Simulation summary

| compound | theory | remark | per-path rate constant for hopping in the direction with the second-lowest barrier at 25 °C [s⁻¹] | per-path rate constant for hopping in the direction with the second-lowest barrier at 100 °C [s⁻¹] | per-path rate constant for hopping in the direction with the second-lowest barrier at 250 °C [s⁻¹] | per-path rate constant for hopping in the direction with the second-lowest barrier at 400 °C [s⁻¹] |
|---|---|---|---|---|---|---|
| lone Ag adatom on the bare (010) face of NiSi (space group No. 62 in the Pnma setting, b shortest) | transition-state theory on rev-vdW-DF2 with r2SCAN+rVV10's prefactor | the same calculation in r2SCAN+rVV10 missed its lab check on barriers; the thin slab distorts; the surface is metastable, as it has a lower form | 9.6 | 1900 | 760000 | 2.1e+07 |